Computed values

r2SCAN predicts that tetragonal Ti₂PtGa [P4/mmm] has a magnetization M of 0.00 Bohr magnetons per atom.

r2SCAN gives Ta2W [I4/mmm] a magnetization M of 0.00 Bohr magnetons per atom.